Simulation summary

compound  space group  system  functional  mean relative phonon linewidth at room temperature (BTE, r2SCAN+U) [%]  proportion of κ_lat due to intermode phonon tunnelling at room temperature (Boltzmann transport, r²SCAN+U) [%]
Fe2F7  Imma, #74  temperature: 300  Boltzmann equation in r²SCAN+U  3.98  25.99